Simulation summary

Crystal, Symmetry, Case, Functional, Remark, Result
Al2PAs, No. 216, -, PBE0@PBE, -, theoretical bandgap 2.74 eV
SnSi3, No. 156, +2.4% uniaxial strain along [1-100], GFN1-xTB (tight binding), without LO-TO splitting, ω_max(Γ) 445 1/cm